DFT results

Si$_{2}$GeO$_{6}$ in C222 / DFT-LDA (remark: doubtful: it includes the strain energy of another functional's geometry) / alloy formation enthalpy from the P6222 parent compounds SiO$_{2}$ and GeO$_{2}$ 2.674 meV per atom